Mo1 Rh8 Ta1 (Cmmm, #65) | DFT-r2SCAN | theoretical density 12.79 g cm⁻³ | ⟨dNN⟩ 2.697 Å | cell parameter a 3.855 Å | b lattice parameter 19.22 Å | c-axis lattice parameter 3.855 Å | mean Mo–neighbor distance (12 nearest neighbors) 2.732 Å
Cl4 Cu1 Li3 (112̄0) surface (R3m, #160), 5.7 Å film | DFT-HSE06 | calculated band gap 4.49 eV
Cl7 Nb3 Te1, nanosheet | HSE12 (remark: doubtful) | ionization energy 6.26 eV
tin sesquiselenide (Sn₂Se₃) (R3̄c, #167), (0001) surface, 6.5 Å film | vdW-DF-cx | electron affinity 4.27 eV
Sc2PbZrO6 (R3), neutral O vacancy (site 2 of 2), 30-atom cell, from the pure elements | DFT-r2SCAN | formation enthalpy 5.85 eV
Ag5 Cu1 Mg2 (Pbam, #55), Zn_Mg center, 1 in 8 | optB86b-vdW | mean density of states in a window of roughly ±0.4 eV centred on EF 0.288 states/eV per atom
rubidium chloride (RbCl) (R3m, #160), S_Cl center (site 2 of 2), 12.5% S | LAK (remark: doubtful: differences from other cells or methods may come from unequal k-meshes, smearings or other settings) | largest local spin magnetic moment μ_spin 0.522 μ_B
Nb2 Ru3 Ti1 (P4/mmm, #123) | r2SCAN+SOC (remark: doubtful: it includes the strain energy of another functional's geometry) | ΔHf -0.44 eV atom⁻¹